Simulation summary

At the r2SCAN meta-GGA level, cubic Zr₇As₈ (space group Fm-3m) shows a K0 of 108 GPa. At the r2SCAN meta-GGA level, hexagonal MgRh₂Ga (space group P6₃/mmc) shows a K0 of 142 GPa. At the r2SCAN meta-GGA level, monoclinic In₂CrTe₄ (space group C2) shows a K0 of 27 GPa. According to r2SCAN meta-GGA, rhombohedral ThSiN (space group R-3m) has a K0 of 106 GPa. According to r2SCAN meta-GGA, hexagonal NiRh₂ (space group P6₃/mmc) has a K0 of 235 GPa. According to r²SCAN+U, monoclinic Ba₃Mo₂O₈ (space group C2) has a K0 of 58 GPa. At the r²SCAN+rVV10 level, Li3SiTe3 (space group P-31m) shows a K0 of 17 GPa. At the r2SCAN meta-GGA level, hexagonal Fr₂Si₄O₉ (space group P6₃/m) shows a K0 of 101 GPa.